First-principles data

Compound	System	Method	Remark	²⁹Si Fermi contact term [MHz]	Anisotropic ²⁹Si hyperfine constant b (A∥ = a + 2b) [MHz]
Si	Al_Si–Ga_Si center, charge -1, spin 1/2, about C3v symmetry, nucleus: Si with 4 Si at 2.35 to 2.36 Å, 7.85 Å from the atom with the most spin, mean of 3 alike	r2SCAN on HSE06 geometries	the isotropic part lacks core polarization	-6.69	-1.35